{"formula": "Ru(0001) surface with a 1/4 ML p(2×2) oxygen adlayer in hcp hollow sites", "case": "surface Ru atom (bonded to H and 9 Ru; 1.2 Å below the adsorbate-free surface's top heavy atom) beside reacted SiH2(NMe2)2 (split into C4H12N2Si (on O and Ru) and 2 × H (on Ru)), coverage 0.99 per nm²", "xc": "r2SCAN on r2SCAN+rVV10 geometries", "remark": "other products may be lower", "Bader atomic charge q(Ru) in the electronic ground state [e]": 0.04, "Bader charge on core-ionised Ru, counting the hole's positive charge [e]": -0.26}
{"formula": "single interstitial Ru atom in a-AlN", "case": "charge 0, mean over cells", "xc": "DFT-r2SCAN", "remark": "a learned potential made the glass; charge or spin leaves the guest in some cells", "Q_Bader(Ru) at the saddle point of the migration path [e]": -0.31, "M_tot at the migration TS [Bohr magnetons]": 1.3, "minimum Ru–neighbour separation at the saddle point of the migration path [angstrom]": 2.12, "host strain energy at the saddle point of the hop [eV]": 2.97}
{"formula": "clean RuAl(110)", "case": "surface Ru atom (bonded to 6 Al and 4 Ru, and to 2 Cl of the adsorbate; 0.2 Å above the adsorbate-free surface's top heavy atom) beside reacted SiCl4 (split into Cl2Si (on Ru) and 2 × Cl (on Al and Ru)), coverage 1.00 per nm²", "xc": "r2SCAN on r2SCAN+rVV10 geometries", "remark": "other products may be lower", "Bader atomic charge q(Ru) in the electronic ground state [e]": -1.16, "Bader charge on core-ionised Ru, counting the hole's positive charge [e]": -1.07}
{"formula": "Ti3SiC2", "sg": "P6_3/mmc, no. 194", "case": "Ru diffusion via vacancies, on Si's site, paired with a vacancy of Si", "xc": "DFT-r2SCAN", "net Bader charge of the Ru atom in the transition state [e]": -1.21, "local magnetic moment on Ru in the transition state [Bohr magnetons]": 0.0, "transition-state relaxation volume [Å^3]": 5.9, "shortest Ru-Si interatomic distance at the saddle point [angstrom]": 2.60, "shortest Ru-Ti interatomic distance at the saddle point [angstrom]": 2.64}